{"formula": "bare, unpassivated (110) RuAl", "case": "surface Ru atom (bonded to H, 6 Al and 4 Ru, and to 2 C of the adsorbate; 0.2 Å above the adsorbate-free surface's top heavy atom) beside reacted ZnEt2 (split into C2H5Zn (on Ru) and C2H5 (on Ru)), coverage 1.00 per nm²", "xc": "PBEsol ΔSCF on r²SCAN+rVV10 geometries", "remark": "its lab check passed, but had no case like this; other products may be lower", "binding energy offset of the ruthenium 3d5/2 photoemission peak from the substrate's own peak [eV]": 0.45}